First-principles data

Compound	Space group	Case	Theory	Remark	Result
protolytic elimination of HCl from Zr(NH2)3Cl + NH3 to form Zr(NH2)4 in the gas phase	-	-	collision-limit rate theory on ωB97M-V//ωB97X-D3(BJ)	this method missed its lab check on rates; no saddle was found, and the real rate may be far lower	common logarithm of an upper bound on the second-order rate coefficient in cm³ molecule⁻¹ s⁻¹ at 100 °C in the infinite-pressure limit -24.7; common logarithm of an upper bound on the second-order rate coefficient in cm³ molecule⁻¹ s⁻¹ at 200 °C in the infinite-pressure limit -21.3; common logarithm of an upper bound on the second-order rate coefficient in cm³ molecule⁻¹ s⁻¹ at 300 °C in the infinite-pressure limit -19.1; common logarithm of an upper bound on the second-order rate coefficient in cm³ molecule⁻¹ s⁻¹ at 400 °C in the infinite-pressure limit -17.5
one Sc atom on a free-standing 1H-MoSe2 monolayer with an Se tetravacancy, two adjacent sites vacant in both the top and bottom faces	-	-	HSE06+rVV10 on r2SCAN+rVV10 geometries	the same calculation in r2SCAN+rVV10 missed its lab check	depth of the deepest binding site below the free-atom energy (positive if bound) 5.75 eV; E_TS − E_free atom for penetration through the sheet -4.70 eV; energy change from an adatom on the pristine sheet to the most stable site -4.15 eV; energy relative to an adatom on the pristine sheet at the transition state for passing through -3.09 eV
wurtzite AlN	P63mc, hexagonal	Ca_{Al}-Sc_{Al} complex, charge 0, spin 1/2, about C1 symmetry, nucleus: Sc with 5 N at 2.01 to 2.88 Å, part of the defect, 4.0 Å from the atom with the most spin	DD-PBE0 on HSE06 geometries	not checked against measurements	⁴⁵Sc quadrupolar coupling constant C_Q -9.72 MHz
bare monoclinic HfO2(001)	-	Ga atom (bonded to 3 C, and to O of the surface) of intact adsorbed GaEt3, coverage 0.95 per nm²	PBEsol ΔSCF on r2SCAN+rVV10 geometries	its lab check passed, but had no case like this; the surface is metastable, as it has a lower form; its calibration, in a metal, may not carry over	Ga 2p3/2 core ionization energy (relative to the vacuum level of the surface with no adsorbate, calibrated using one experimental peak) 1121.76 eV
c-In2O3	-	Hf_{In}-F_{i} complex, charge +1, spin 1/2, on the In site with 6 O at a mean 2.19 Å, about C1 symmetry, nucleus: F with 1 Hf at 2.07 Å, 1 In at 2.17 Å and 1 O at 2.23 Å, part of the defect, 2.23 Å from the atom with the most spin	HSE06	a lower, rearranged state exists; in a test radical the isotropic part was over 25% off the all-electron value	¹⁹F isotropic hfc constant 152 MHz; anisotropic ¹⁹F hyperfine constant b (A∥ = a + 2b) 144 MHz
ordered Hf0.5Zr0.5O2	Pc, monoclinic	La_{Zr}-V_{O} complex, polar orthorhombic phase, Hf and Zr in alternate (001) planes, charge 0, spin 1/2, on the O site with 1 Hf and 2 Zr at a mean 2.11 Å, about C1 symmetry, nucleus: La with 7 O at 2.30 to 2.81 Å, part of the defect, 3.71 Å from the atom with the most spin	HSE06	-	net unpaired spin inside the atomic Voronoi polyhedron 0.199 electrons; site-projected net spin of s character (PAW sphere) 0.007 electrons; p contribution to the site's PAW-sphere spin magnetisation 0.018 electrons; d-projected spin magnetization within the atom's PAW sphere 0.042 electrons; f component of the site's PAW-sphere spin magnetisation 0.009 electrons
interstitial Ge in a-Si:H with 10 at.% H	-	mean over cells' lowest sites	r2SCAN+rVV10 on r2SCAN geometries	not checked against measurements; a learned potential made the glass; charge or spin leaves the guest in some cells; a charge between them is left out, as it didn't stay on the guest	(0/2+) charge transition level above the VBM 0.15 eV
cleavage by aqueous H3PO4 of the Ta–N bond in a TaO(OH)2-NHTaO(OH)2 cluster modeling the oxidized surface of tantalum nitride	-	3 further explicit waters, etchant at 1 mol/L, an alternative to the lowest path found, a path on which the metal first binds the new group	r2SCAN-D4/SMD//B3LYP-D4	this method missed its lab check; the metal has fewer neighbors than in many solids, so may react far more easily than its film; the metal may hold too few waters; ωB97M-V's barriers on metals are below measured ones; forms with a further bridge, which can be much lower, were left out	Gibbs free energy barrier at 25 °C (largest rise from the reactants or any preceding minimum) 52.5 kJ/mol
3C-GaP	-	migration of the Sn interstitial, path: the lowest for long-range travel, charge +2	r2SCAN	a rival form or path lies close; not checked against measurements	lowest eigenvalue of the saddle-point elastic dipole tensor relative to the orientation-averaged ground state (positive for lattice expansion) -3.6 eV; middle eigenvalue of ΔP = P_saddle − ⟨P_ground state⟩, with ⟨ ⟩ the average over orientations (positive for lattice expansion) 0.1 eV; max. principal value of the migration dipole tensor, transition state minus orientational average of the ground state (> 0 for expansion) 2.6 eV
RhSi	Pnma, orthorhombic	point defect Ru_{Rh}	PBEsol on r2SCAN geometries	not checked against measurements	heat of solution of ruthenium (references: bulk Ru and bulk Rh) 0.51 eV
the aqueous cleavage of the Si-Si bond of Si(SiH3)3-SiH3 (a cluster model of silicon) by OH⁻ with N(CH3)4⁺	-	3 further explicit waters, etchant at 1 mol/L, its parts already together, associative path	ωB97M-V/C-PCM//B3LYP-D4	this method missed its lab check	G(reactant complex) − G(separated reactants) at 25 °C 40.6 kJ/mol; Gibbs free energy of the first transition state (Si-O bond formation) relative to the separated reactants at 25 °C 41.6 kJ/mol; G_rel of the 1st intermediate (adduct, T = 25 °C, referenced to separated reactants) 32.7 kJ/mol; ΔG‡ of TS2 (Si–Si scission, 25 °C) measured from the separated reactants 54.9 kJ/mol; G_rel of intermediate 2 after bond scission and attachment of a new group to the center (25 °C, reference: separated reactants) 40.1 kJ/mol; G_rel of the 3rd TS (H transfer, T = 25 °C, zero at separated reactants) 43.5 kJ/mol
W2C	P-31m, trigonal	point defect Bi_{W}, rich limits set by the pure elements or spontaneous vacancies, ignoring other compounds	RPBE on r2SCAN geometries	not checked against measurements	solution energy of Bi under W-rich conditions, relative to bulk Bi 5.48 eV; solution energy of Bi under C-rich conditions, relative to bulk Bi 5.43 eV
a parallel bilayer of MgBr2 on GaSe sliding from AbbA BcA to AbbA CaB stacking	-	sites lettered from the bottom, anions in capitals, strained to a common lattice	LDA	not checked against measurements	peak interlayer shear stress (out of AbbA BcA stacking) 225 MPa
WO2Cl adsorbed on Si-terminated tetragonal WSi2(112) precovered with 12.9 O per nm²	-	1.24 nm² cell	optB88-vdW//rev-vdW-DF2	the same calculation in rev-vdW-DF2 missed its lab check on clean surfaces; the surface itself rearranges; the layer rearranges into a higher form than its reference, and a lower one may exist; may include a further rebuilding of the surface	adsorption energy E_ads (negative = bound) -3.20 eV; weakening of adsorption relative to the clean surface (positive if weaker) 1.52 eV
beta-Ga2O3	C2/m, monoclinic	C_{O}-H_{i} complex, on the O site with 3 Ga neighbours at a mean 1.91 Å, net spin 1 μB at charge +2 and 0 μB at charge +1, in a metastable form at charge +1	r2SCAN	it has rearranged away from the named sites; one charge is never the lowest (negative U); the host also self-traps holes; such barriers missed their lab check, and real ones can be far lower	classical thermal barrier for hole capture from the 1D configuration-coordinate model, starting charge state +1 0.01 eV; Marcus barrier for hole capture in charge state +1 0.03 eV
bare Ir(111)	-	C atom (bonded to N and 3 C) of intact adsorbed tBuNH2, coverage 0.98 per nm²	r2SCAN ΔSCF on r2SCAN+rVV10 geometries	its lab check passed, but had no case like this	C 1s binding energy (referenced to the Fermi level, calibrated to one measured line) 286.10 eV